DFT results

- AlEt3 adsorbed on a free monolayer of h-BN, undissociated, 0.74 molecules/nm²: r²SCAN+rVV10 closest nonbonded contact between adsorbate Al and surface N 3.04 Å